DFT results

Interstitial H next to interstitial H in theta-Al2O3 (C2/m) (charge +1, spin 1/2, about C1 symmetry, nucleus: O with 1 H at 1.55 Å and 3 Al at 1.78 to 1.93 Å, 1.55 Å from the atom with the most spin) was studied in HSE06 hybrid DFT (remark: this charge is never the stable one), where its net p spin on the atom (in its PAW sphere) equals 0.143 electrons.

An Al-for-Hf substitution next to a C-for-O substitution in ZrHfO$_4$ (Pc) (polar orthorhombic phase, Hf and Zr in alternate (001) planes, charge 0, spin 1/2, on the O site with 2 Hf and 1 Zr at a mean 2.11 Å, about C1 symmetry, nucleus: O with 1 C at 1.47 Å, 1 Hf at 2.11 Å and 2 Zr at 2.25 to 2.78 Å, 1.47 Å from the atom with the most spin) was studied in HSE06 hybrid DFT, where its net p spin on the atom (in its PAW sphere) equals 0.039 electrons.

C on O's site next to Mg on Zr's site in monoclinic ZrO2 (P21/c) (charge 0, spin 1, on the O site with 3 Zr at a mean 2.09 Å, about C1 symmetry, nucleus: O with 1 C at 1.32 Å, 1 Mg at 2.16 Å and 2 Zr at 2.21 to 2.75 Å, 1.32 Å from the atom with the most spin) was studied in HSE06 hybrid DFT, where its net p spin on the atom (in its PAW sphere) equals 0.208 electrons.

Within HSE06 hybrid DFT, a Si-for-Hf substitution next to a Sn-for-Hf substitution in monoclinic HfO$_2$ (P2$_1$/c) (charge +1, spin 1/2, about C1 symmetry, nucleus: O with 1 Si at 1.67 Å and 2 Hf at 2.21 to 2.76 Å, 2.14 Å from the atom with the most spin) is found to have a net p spin on the atom (in its PAW sphere) of 0.288 electrons.